formula	symmetry	case	functional	result
orthorhombic S2Se3Zn5	#44	-1.2% uniaxial strain along [010]	DFT-r2SCAN	strain energy E_s 0.863 meV/atom; applied uniaxial stress (σ > 0 for tension) -1.082 GPa
half-Heusler BiRhZr	-	+2% biaxial strain in the (001) plane, other dimensions held	DFT-PBEsol	strain energy E_s 15.80 meV/atom; mean in-plane stress σ_∥ (positive = tensile) 5.627 GPa
tetragonal MgSe2Zn	#115	+2.25% biaxial strain in the (001) plane, other dimensions held	DFT-r2SCAN	strain energy E_s 8.639 meV/atom; mean in-plane stress σ_∥ (positive = tensile) 2.513 GPa
half-Heusler RhSbZr	-	+0.5% biaxial strain in the (110) plane	DFT-PBEsol	strain energy E_s 0.705 meV/atom; mean in-plane stress σ_∥ (positive = tensile) 1.264 GPa
PtS	P42/m	+0.75% biaxial strain in the (001) plane	DFT-PBEsol	strain energy E_s 1.453 meV/atom; mean in-plane stress σ_∥ (positive = tensile) 1.831 GPa
tetragonal BIn2P3	#119	+3% uniaxial strain along [001], other dimensions held	DFT-r2SCAN	strain energy E_s 8.926 meV/atom; applied uniaxial stress (σ > 0 for tension) 4.740 GPa
w-BN	P63mc	+2.4% uniaxial strain along [1-100]	DFT-r2SCAN	strain energy E_s 9.360 meV/atom; applied uniaxial stress (σ > 0 for tension) 21.44 GPa
orthorhombic Ge2Si	#44	-1.5% uniaxial strain along [001]	TM	strain energy E_s 1.926 meV/atom; applied uniaxial stress (σ > 0 for tension) -1.320 GPa
GeBi2Te4	R-3m	-1% uniaxial strain along [0001]	GFN1-xTB (tight binding)	strain energy E_s 0.282 meV/atom; applied uniaxial stress (σ > 0 for tension) -0.268 GPa
monoclinic Ge2InO7Y	#5	+2% biaxial strain in the (001) plane	DFT-PBEsol	strain energy E_s 5.662 meV/atom; mean in-plane stress σ_∥ (positive = tensile) 3.355 GPa
zinc-blende BeS	F-43m	-2% uniaxial strain along [001]	PET-OMat-S (machine-learned potential)	strain energy E_s 2.146 meV/atom; applied uniaxial stress (σ > 0 for tension) -2.364 GPa
rhombohedral Cs2H9Mg3Rb	#166	-1% uniaxial strain along [11-20]	DFT-r2SCAN	strain energy E_s 0.241 meV/atom; applied uniaxial stress (σ > 0 for tension) -0.481 GPa